Simulation summary

Calculations on solid Gd(C13H28N3)3 (C13H28N3 has SMILES CC(C)N=C([N-]C(C)C)N(C(C)C)C(C)C) (P21/c molecular solid, 4 f.u. in each primitive cell, hypothetical packing borrowed from the analogous cerium compound) with rev-vdW-DF2 yield a mean Gd-N bond length of 2.413 Å, a shortest intermolecular H-H contact of 2.09 Å, a shortest intermolecular C-H contact of 2.78 Å and a shortest intermolecular C-C contact of 3.45 Å.